Computed values

orthorhombic CaPd2Sb (space group Pnma), substitutional Ta impurity at the Ca site (Ta_Ca), 1 in every 8 substituted
functional: PBEsol
substitution energy: 2.91 eV

cubic Cu7In (space group Fm-3m)
functional: AM05
density of states within about 0.4 eV of the Fermi level: 0.271 states/eV per atom

tetragonal TiTa2Si2 (space group P4/mbm), substitutional Sb impurity at the Si site (Sb_Si), 1 in every 12 substituted
functional: r2SCAN+SOC
substitution energy: 2.75 eV

FePd5 (space group Cmmm)
functional: PET-OMat-S (machine-learned potential)
energy of formation: -0.10 eV per atom

Cr2Co (space group I4/mmm), Al substituting for Co, 1 in 9
functional: HSE06
density of states within about 0.4 eV of the Fermi level: 0.452 states/eV per atom

monoclinic ordered Ba0.5Sr0.5In2P2 (space group P2/m)
functional: LDA (VWN)
remark: doubtful: the result may owe much to the strain of another method's geometry
calculated band gap: 0.00 eV

rhombohedral HfZr2S3Se3 (space group R3)
functional: PET-OMAD-S+D3(BJ) (machine-learned potential)
bulk modulus: 46 GPa

HfZrFe2Cu (space group Cc)
functional: PBEsol
energy of formation: -0.14 eV per atom

monoclinic VMo4 (space group C2/m), (010) surface plane, 6.6-Å-thick slab
functional: r2SCAN+SOC
work function: 4.75 eV

tetragonal MgYSn2 (space group P4/mmm), substitutional Ca impurity at the Mg site (Ca_Mg), 1 in every 8 substituted
functional: HSE06
density of states within about 0.4 eV of the Fermi level: 0.427 states/eV per atom

cubic V3Al (space group Pm-3n), substitutional Ti impurity at the Al site (Ti_Al), 1 in every 8 substituted
functional: PBEsol
substitution energy: 0.50 eV

Ca2La2Pd2CuAg (space group Cm)
functional: PET-OMat-S (machine-learned potential)
transverse speed of sound in a polycrystal: 1.714 km/s
elastic Debye temperature: 194.2 K

rhombohedral AgSnCl3 (space group R-3)
functional: HSE06
energy of formation: -0.83 eV per atom

rhombohedral CuIn4MnSe8 (space group R3m), neutral In vacancy (V_In) (6-fold site), 28-site supercell
functional: PBEsol+DMFT
largest lasting moment of a d shell in the paramagnet: 3.394 μB
largest instantaneous moment of a d shell: 3.599 μB

tetragonal Pt2CuAl (space group I4/mmm), (100) surface plane, 9.9-Å-thick slab
functional: r²SCAN
mean distance to the nearest neighbour: 2.600 Å
distance between the film's outermost nuclei: 8.111 Å
shortest distance between two atoms: 2.568 Å

rock salt InSe, substitutional Be impurity at the In site (Be_In), 1 in every 16 substituted
functional: PBEsol
substitution energy: 0.50 eV

orthorhombic VNb2TaO8 (space group Imm2), (010) surface plane, 6.8-Å-thick slab
functional: PBEsol+DMFT
remark: not the ground state
largest lasting moment of a d shell in the paramagnet: 2.895 μB
largest instantaneous moment of a d shell: 2.987 μB

orthorhombic Pt4Pd3 (space group Immm), (100) surface plane, 5.5-Å-thick slab
functional: r²SCAN
surface energy: 2.04 J/m²

trigonal HfMoN2 (space group P312)
functional: v2-sregTM
density of states within about 0.4 eV of the Fermi level: 0.329 states/eV per atom

trigonal InSiS3 (space group P-31m), atomically thin sheet, 3-layer slab
functional: PET-MAD-S 1.6+D3(BJ) (machine-learned potential)
cleavage energy: 0.33 J/m²

Ga2Al2BAs5 (space group R3m), (11-20) surface, 5.8 Å film
functional: WC
remark: doubtful: the gap is so narrow that the bands may be crossed or inverted
calculated smallest direct gap: 0.053 eV

tetragonal Ta2WAl (space group P4/mmm), neutral Ta-on-W antisite (Ta_W), 32-atom host supercell, chemical potentials taken from the elemental phases
functional: PET-MAD-S 1.6 (machine-learned potential)
defect formation energy: 0.04 eV

Mg2CdZnTe4 (space group R3m)
functional: HISS
calculated band gap: 2.42 eV

U2N2Te (space group I4/mmm), (101) surface, 3.7 Å film
functional: HSEsol
largest spin moment on one atom: 1.522 μB

Ba2MgBi2 (space group Cmc21)
functional: MS-PBEl
remark: doubtful: it includes the strain energy of another functional's geometry
energy of formation: -0.87 eV per atom

tetragonal NdPdSb2 (space group P4/nmm), substitutional Pt impurity at the Pd site (Pt_Pd), 25% Pt doping
functional: MS-PBEl
density of states within about 0.4 eV of the Fermi level: 0.984 states/eV per atom
spin polarisation near the Fermi level: 40.53 %
net spin moment of the cell: 13.13 μB
largest spin moment on one atom: 2.827 μB

Cu2GaAsSe4 (space group I-42m), (100) surface, 14.2 Å film
functional: PBEsol
surface energy: 0.52 J/m²

Ni4ZnAl3 (space group P4/mmm)
functional: vdW-DF3-opt2
density of states within about 0.4 eV of the Fermi level: 0.465 states/eV per atom

orthorhombic SrCaHgAs2 (space group Cmc21), (010) surface plane, 17.0-Å-thick slab
functional: HSE06
ionization potential: 2.93 eV

Sc6NiGa2 (space group P-62m), neutral Sc vacancy (13-fold site), 27-atom cell, from the pure elements
functional: r²SCAN
remark: doubtful
defect formation energy: 2.51 eV

monoclinic ordered GaSe0.5S0.5 (space group Pm), atomically thin sheet, 1-layer
functional: HSE06+D3(BJ)
calculated band gap: 3.11 eV

Pb4SnTe5 (space group Immm)
functional: r²SCAN
remark: doubtful
mean electron mass: 0.14 electron masses